Computed values

Crystal & System & Method & Remark & log10[k(250 °C)/s⁻¹] for the adsorbed precursor state reacting \\
\hline
Cu(111) (clean surface) & reaction [C5H9O2]* + Hf(NMe2)4 → NMe2* + [C5H9O2]Hf(NMe2)3* (Hf(NMe2)4 = tetrakis(dimethylamido)hafnium) at a full inhibitor layer of pivalic acid (bound by tBuCOOH → C5H9O2* + ½ H2; 3.4 per nm²), less one molecule per cell,, 1.48 nm² cell, gas at 10 Pa & transition-state theory on rev-vdW-DF2//r²SCAN+rVV10 & not checked against measurements; an unconfirmed saddle; with estimated vibrations & -0.2 \\
W(110) (clean surface) & reaction Hf(NEtMe)4 → Hf(NEtMe)3* + NEtMe* (Hf(NEtMe)4 = tetrakis(ethylmethylamido)hafnium) at a full inhibitor layer of butylphosphonic acid (bound by BuPO3H2 → PC4H10O3* + ½ H2; 5.4 per nm²), 1.48 nm² cell, gas at 10 Pa & transition-state theory on optB88-vdW//r²SCAN+rVV10 & not checked against measurements; a surface atom is drawn up, over an unknown barrier; from a constrained structure, not a true saddle; its electronic state is in doubt; the inhibitors move aside, over an unknown barrier; the top may be a constrained point on the way into the layer; with estimated vibrations & -79.7 \\
a-Al2O3 slab with 7.2 surface OH per nm² & reaction [C5H7O2]* + AlMe2(OiPr) → Me* + [C5H7O2]AlMe(OiPr)* (AlMe2(OiPr) = isopropoxodimethylaluminium) at a full inhibitor layer of acetylacetone (enol) (bound by Hacac + OH* → C5H7O2* + H2O; 3.6 per nm²), less one molecule per cell,, 1.11 nm² cell, gas at 10 Pa & transition-state theory on rev-vdW-DF2//r²SCAN+rVV10 & not checked against measurements; a higher saddle may lie on the way; one patch of a glass that a learned potential made; the slab has a lower form; with estimated vibrations & 0.5 \\
a-HfO2 slab with 6.7 surface OH per nm² & reaction O-H* + HfCp2Cl2 → O-Hf(C5H5)2Cl* + HCl (HfCp2Cl2 = dichlorobis(cyclopentadienyl)hafnium) at a full inhibitor layer of acetylacetone (enol) (bound by Hacac + OH* → C5H7O2* + H2O; 3.3 per nm²), 1.19 nm² cell, gas at 10 Pa & transition-state theory on rev-vdW-DF2//r²SCAN+rVV10 & not checked against measurements; from a constrained structure, not a true saddle; one patch of a glass that a learned potential made; with estimated vibrations & -21.2 \\
Ru(0001) (clean surface) & reaction HfCp(NMe2)3 → Hf(C5H5)(NMe2)2* + NMe2* (HfCp(NMe2)3 = (cyclopentadienyl)tris(dimethylamido)hafnium) at a full inhibitor layer of N,N-dimethylaniline (bound by PhNMe2 → C8H10N* + ½ H2; 1.9 per nm²), 1.57 nm² cell, gas at 10 Pa & transition-state theory on optB88-vdW//r²SCAN+rVV10 & not checked against measurements; from a constrained structure, not a true saddle; the inhibitors move aside, over an unknown barrier; with estimated vibrations & -21.1 \\
wurtzite CoO(0001) with 5.7 bridging OH per nm² (a model of cobalt's native oxide) & reaction HfCl4 → HfCl4* (between the inhibitors) at a full inhibitor layer of aniline (bound by aniline + OH* → C6H6N* + H2O; 3.6 per nm²), 1.40 nm² cell, gas at 10 Pa & transition-state theory on rev-vdW-DF2//r²SCAN+rVV10 & not checked against measurements; a lower path may exist; from a constrained structure, not a true saddle; the top may be a constrained point on the way into the layer; this method nearly closes the oxide's gap; with estimated vibrations & -4.5 \\
a-Ta2O5 slab with 4.7 surface OH per nm² & reaction HfCl4 → HfCl3* + Cl*, 1.27 nm² cell, gas at 10 Pa & transition-state theory on HSE06-D3(BJ)//r²SCAN+rVV10 & r2SCAN+rVV10 missed its lab check on sticking probabilities; an unconfirmed saddle; one patch of a glass that a learned potential made; the slab has a lower form; with estimated vibrations & 7.9 \\
β-Si3N4(0001) surface terminated with 6.0 OH nm⁻² and 6.0 NH nm⁻² & reaction N-H* + HfI4 → N-HfI3* + HI, 1.50 nm² cell, gas at 10 Pa & transition-state theory on ωB97M-V//r²SCAN+rVV10 & r2SCAN+rVV10 missed its lab check on sticking probabilities; includes a surface proton's move; other bonds change too; the saddle may be that of another motion; the slab has a lower form; with estimated vibrations & -10.4 \\
amorphous SiO2 with 4.1 OH per nm² & reaction O-[C4H12NSi]* + Ru(EtCp)(dmpd) → O-Ru(EtCp)* + [C4H12NSi]dmpd (Ru(EtCp)(dmpd) = (2,4-dimethylpentadienyl)(ethylcyclopentadienyl)ruthenium) at a full inhibitor layer of bis(dimethylamino)dimethylsilane (bound by SiMe2(NMe2)2 + H* → SiC4H12N* + C2H7N; 2.1 per nm²), 1.45 nm² cell, gas at 10 Pa & transition-state theory on rev-vdW-DF2//r²SCAN+rVV10 & not checked against measurements; from a constrained structure, not a true saddle; one patch of a glass that a learned potential made; the slab has a lower form; with estimated vibrations & -25.6 \\
hydroxylated m-ZrO2(-111) with 4.5 × 10¹⁴ bridging OH/cm² & reaction [C5H7O2]* + Ru(tmm)(CO)3 → [C5H7O2]Ru(tmm)(CO)2* + CO (Ru(tmm)(CO)3 = tricarbonyl(trimethylenemethane)ruthenium) at a full inhibitor layer of acetylacetone (enol) (bound by Hacac + OH* → C5H7O2* + H2O; 3.0 per nm²), less one molecule per cell,, 1.33 nm² cell, gas at 10 Pa & transition-state theory on ωB97M-V//r²SCAN+rVV10 & not checked against measurements; from a constrained structure, not a true saddle; the reference layer relaxed to a lower form; with estimated vibrations & -8.8 \\
amorphous MoO3 with 4.1 OH/nm² (model of the native oxide on Mo) & reaction [C2H3O2]* + Ru(tmm)(CO)3 → [C2H3O2]Ru(tmm)(CO)2* + CO (Ru(tmm)(CO)3 = tricarbonyl(trimethylenemethane)ruthenium) at a full inhibitor layer of acetic acid (bound by AcOH + OH* → C2H3O2* + H2O; 4.1 per nm²), 1.46 nm² cell, gas at 10 Pa & transition-state theory on rev-vdW-DF2//r²SCAN+rVV10 & not checked against measurements; a structure isn't fully relaxed; from a constrained structure, not a true saddle; one patch of a glass that a learned potential made; the reference layer relaxed to a lower form; with estimated vibrations & -4.0 \\
Mo(110) (clean surface) & reaction HfCl4 → HfCl3* + Cl* at a full inhibitor layer of butylphosphonic acid (bound by BuPO3H2 → PC4H10O3* + ½ H2; 5.9 per nm²), less one molecule per cell,, 1.54 nm² cell, gas at 10 Pa & transition-state theory on rev-vdW-DF2//r²SCAN+rVV10 & not checked against measurements; a lower path may exist; an unconfirmed saddle; the reference layer relaxed to a lower form; the top may be a constrained point on the way into the layer; with estimated vibrations & -6.7 \\
Pt(111) (clean surface) & reaction Hf(NMe2)4 → Hf(NMe2)3* + NMe2* (Hf(NMe2)4 = tetrakis(dimethylamido)hafnium) at a full inhibitor layer of trimethoxy(propyl)silane (bound by Si(nPr)(OMe)3 → SiC6H15O3* + ½ H2; 1.8 per nm²), 1.67 nm² cell, gas at 10 Pa & transition-state theory on rev-vdW-DF2//r²SCAN+rVV10 & not checked against measurements; an unconfirmed saddle; with estimated vibrations & 0.8 \\
disordered RuO2 on Ru(0001) with an OH density of 3.8 nm⁻² (ruthenium native-oxide model) & reaction Hf(NMe2)4 → C8H23HfN4* + H* (by C-H scission; Hf(NMe2)4 = tetrakis(dimethylamido)hafnium) at a full inhibitor layer of (dimethylamino)trimethylsilane (bound by SiMe3(NMe2) + H* → SiC3H9* + C2H7N; 2.5 per nm²), 1.57 nm² cell, gas at 10 Pa & transition-state theory on optB88-vdW//r²SCAN+rVV10 & not checked against measurements; its electronic state is in doubt; one patch of a glass that a learned potential made; with estimated vibrations & -3.9 \\
Si(100)-(2×1):H with one H per dimer atom & reaction RuCpEt(CO)2 → Ru(C5H5)Et(CO)* + CO (RuCpEt(CO)2 = dicarbonyl(cyclopentadienyl)(ethyl)ruthenium), 1.18 nm² cell, gas at 10 Pa & transition-state theory on HSE06-D3(BJ)//r²SCAN+rVV10 & r2SCAN+rVV10 missed its lab check on sticking probabilities; a lower path may exist; with estimated vibrations & -9.8 \\
pristine TiN(100) & reaction RuCp2 → C10H9Ru* + H* (by C-H scission, with the H going to the surface's N; RuCp2 = bis(cyclopentadienyl)ruthenium) at a full inhibitor layer of bis(dimethylamino)dimethylsilane (bound by SiMe2(NMe2)2 → SiC4H12N* + C2H6N*; 1.1 per nm²), 1.78 nm² cell, gas at 10 Pa & transition-state theory on optB88-vdW//r²SCAN+rVV10 & not checked against measurements; its electronic state is in doubt; with estimated vibrations & -1.5 \\